DFT results

Within r²SCAN, CoNi14Pt (Amm2, #38) is found to have an avg. Bader vol. (Co) of 10.1 Å^3, an avg. Bader vol. (Ni) of 10.6 Å^3 and an avg. Bader vol. (Pt) of 16.0 Å^3.
AlAm2O6Ta (I4/m, #87) was studied in r²SCAN, where its formation energy per atom equals -3.18 eV per atom.